Simulation summary

formula & system & method & remark & result \\
\hline
(0001) face of α-quartz (SiO$_{2}$) carrying 9.7 geminal silanol groups per square nanometre & ordered monolayer of the silanetriol C7H10O3Si (O-H* + R-Si(OH)3 → O-Si(OH)2R* + H2O, R = benzyl) & optB88-vdW on rev-vdW-DF2 geometries & not checked against measurements; the silanes aren't cross-linked; a small difference, which magnifies errors; at one density or more, includes a rearrangement of the surface & reaction energy per additional molecule as coverage goes from 3.25 to 4.87 nm⁻² (negative if favourable) -1.0 eV \\
anatase-type TiO$_{2}$ with a clean exposed (101) plane & ordered monolayer of the alcohol C10H5F17O (R-OH → RO* + H*, R = 1H,1H,2H,2H-perfluorodecyl, H* on a surface anion) & BEEF-vdW on rev-vdW-DF2 geometries & not checked against measurements; a small difference, which magnifies errors; at one density or more, protons moved, so the layer isn't quite the equation's product & reaction energy per additional molecule as coverage goes from 2.07 to 2.58 nm⁻² (negative if favourable) -2.3 eV; reaction energy per additional molecule as coverage goes from 2.58 to 3.45 nm⁻² (negative if favourable) -1.8 eV \\
bare (110)-oriented RuAl surface & ordered monolayer of the carboxylic acid C19H38O2 (R-COOH → RCOO* + ½ H2, R = octadecyl) & rev-vdW-DF2 & not checked against measurements; r2SCAN+rVV10's magnetism here may be an artefact; a small difference, which magnifies errors & reaction energy per additional molecule as coverage goes from 3.19 to 3.99 nm⁻² (negative if favourable) -3.2 eV; reaction energy per additional molecule as coverage goes from 3.99 to 5.32 nm⁻² (negative if favourable) -2.8 eV \\
clean wz-ZnO(10-10) surface & ordered monolayer of C6H6O (R-OH → RO* + H*, R = phenyl, H* on a surface anion) & rev-vdW-DF2 & not checked against measurements; a small difference, which magnifies errors & reaction energy per additional molecule as coverage goes from 2.39 to 2.98 nm⁻² (negative if favourable) -2.3 eV; reaction energy per additional molecule as coverage goes from 2.98 to 3.98 nm⁻² (negative if favourable) -0.8 eV \\
(110) face of bare molybdenum & ordered monolayer of the sulfonic acid C10H5F17O3S (R-SO3H → RSO3* + ½ H2, R = 1H,1H,2H,2H-perfluorodecyl) & rev-vdW-DF2 & not checked against measurements; a small difference, which magnifies errors & reaction energy per additional molecule as coverage goes from 2.38 to 2.86 nm⁻² (negative if favourable) -3.2 eV; reaction energy per additional molecule as coverage goes from 2.86 to 3.58 nm⁻² (negative if favourable) -3.3 eV \\
bare SnO$_{2}$(110) in the rutile structure & ordered monolayer of the amine C18H39N (R-NH2 → RNH2*, R = octadecyl) & rev-vdW-DF2 & not checked against measurements; sensitive to the slab's thickness; a small difference, which magnifies errors & reaction energy per additional molecule as coverage goes from 2.33 to 3.11 nm⁻² (negative if favourable) -2.5 eV \\
bare (110)-oriented NiAl surface & ordered monolayer of the phosphonic acid C11H26NO3P (R-PO(OH)2 → RPO3H* + ½ H2, R = 11-aminoundecyl) & r²SCAN+rVV10 on rev-vdW-DF2 geometries & not checked against measurements; a small difference, which magnifies errors & reaction energy per additional molecule as coverage goes from 3.46 to 4.33 nm⁻² (negative if favourable) -3.8 eV \\
(110) face of bare tantalum & ordered monolayer of the thiol C18H38S (R-SH → RS* + ½ H2, R = octadecyl) & optB88-vdW on rev-vdW-DF2 geometries & not checked against measurements; a small difference, which magnifies errors & reaction energy per additional molecule as coverage goes from 3.72 to 4.35 nm⁻² (negative if favourable) -4.2 eV; reaction energy per additional molecule as coverage goes from 4.35 to 5.21 nm⁻² (negative if favourable) -4.0 eV \\
bare GeO$_{2}$(110) in the rutile structure & ordered monolayer of the sulfonic acid C12H26O3S (R-SO3H → RSO3* + H*, R = dodecyl, H* on a surface anion) & BEEF-vdW on rev-vdW-DF2 geometries & not checked against measurements; sensitive to the slab's thickness; a small difference, which magnifies errors; at one density or more, not every molecule is bonded to the surface & reaction energy per additional molecule as coverage goes from 3.74 to 4.20 nm⁻² (negative if favourable) -1.0 eV \\
(0001) face of bare titanium & ordered monolayer of the thiol C10H5F17S (R-SH → RS* + ½ H2, R = 1H,1H,2H,2H-perfluorodecyl) & BEEF-vdW on rev-vdW-DF2 geometries & not checked against measurements; r2SCAN+rVV10's magnetism here may be an artefact; a small difference, which magnifies errors; at one density or more, without spin, though the layer may be magnetic & reaction energy per additional molecule as coverage goes from 2.25 to 2.69 nm⁻² (negative if favourable) -3.2 eV; reaction energy per additional molecule as coverage goes from 2.69 to 3.37 nm⁻² (negative if favourable) -1.9 eV \\
(111) face of bare nickel & ordered monolayer of the thiol C6HF5S (R-SH → RS* + ½ H2, R = pentafluorophenyl) & optB88-vdW on rev-vdW-DF2 geometries & not checked against measurements; a small difference, which magnifies errors & reaction energy per additional molecule as coverage goes from 3.21 to 3.85 nm⁻² (negative if favourable) -1.5 eV \\
ZrO$_{2}$(-111) (monoclinic, clean surface) & ordered monolayer of the sulfonic acid C6H6O3S (R-SO3H → RSO3* + H*, R = phenyl, H* on a surface anion) & rev-vdW-DF2 & not checked against measurements; a small difference, which magnifies errors & reaction energy per additional molecule as coverage goes from 2.25 to 4.51 nm⁻² (negative if favourable) -1.6 eV \\
bare (110)-oriented RuO$_{2}$ surface & ordered monolayer of C6H6O (R-OH → RO* + H*, R = phenyl, H* on a surface anion) & r²SCAN+rVV10 on rev-vdW-DF2 geometries & not checked against measurements; r2SCAN+rVV10's magnetism here may be an artefact; a small difference, which magnifies errors; at one density or more, without spin, though the layer may be magnetic & reaction energy per additional molecule as coverage goes from 2.55 to 3.40 nm⁻² (negative if favourable) -1.2 eV; reaction energy per additional molecule as coverage goes from 3.40 to 5.10 nm⁻² (negative if favourable) -1.2 eV \\
bare AlN(10-10) & ordered monolayer of the thiol C11H24OS (R-SH → RS* + H*, R = 11-hydroxyundecyl, H* on a surface anion) & optB88-vdW on rev-vdW-DF2 geometries & not checked against measurements; a small difference, which magnifies errors & reaction energy per additional molecule as coverage goes from 2.59 to 3.24 nm⁻² (negative if favourable) -4.2 eV; reaction energy per additional molecule as coverage goes from 3.24 to 4.32 nm⁻² (negative if favourable) -4.6 eV \\
bare WC(0001), ending in W & ordered monolayer of the amine C8H19N (R-NH2 → RNH2*, R = octyl) & r²SCAN+rVV10 on rev-vdW-DF2 geometries & not checked against measurements; a small difference, which magnifies errors & reaction energy per additional molecule as coverage goes from 3.90 to 4.55 nm⁻² (negative if favourable) -1.5 eV; reaction energy per additional molecule as coverage goes from 4.55 to 5.47 nm⁻² (negative if favourable) -1.0 eV \\
bare MgO(100) & ordered monolayer of the phosphonic acid C8H19O3P (R-PO(OH)2 → RPO3H* + H*, R = octyl, H* on a surface anion) & r²SCAN+rVV10 on rev-vdW-DF2 geometries & not checked against measurements; a small difference, which magnifies errors & reaction energy per additional molecule as coverage goes from 3.25 to 3.79 nm⁻² (negative if favourable) -3.1 eV \\